At the r2SCAN meta-GGA level, an O atom (bonded to 1 In and 2 Ga; 2.64 Å from the defect) at interstitial H (charge -1; as H on metal; nearest metals Ga at 1.6 Å, In at 1.9 Å, Ga at 2.9 Å, In at 3.3 Å and Ga at 3.4 Å) in amorphous In-Ga-Zn oxide (In:Ga:Zn = 2:3:1) (remark: such values missed their lab check; a learned potential made the glass; usually not the lowest form at this charge; includes a lasting rearrangement of the glass; the sign means little, as η is near 1) shows a C_Q (e²qQ/h) of ¹⁷O of -6.49 MHz and an asymmetry parameter η of the electric field gradient tensor of 0.95.

According to HSE06 hybrid DFT, a vanadium-on-silicon substitution in beta-trisilicon tetranitride (P6₃/m, hexagonal) (charge -2, spin 3/2, about Cs symmetry, nucleus: N with 2 Si at 1.63 to 1.65 Å and 1 V at 1.98 Å, 1.98 Å from the atom with the most spin, mean of 2 alike) has a ¹⁴N isotropic hyperfine coupling constant of -3.21 MHz, a ¹⁴N anisotropic hyperfine constant b (A∥ = a + 2b) of 0.29 MHz, a ¹⁴N nuclear quadrupole coupling constant of 1.33 MHz, a ηQ of 0.24, a spin density integrated over the atom's Voronoi cell of 0.053 electrons and a local s-channel spin population (PAW-sphere projection) of -0.003 electrons.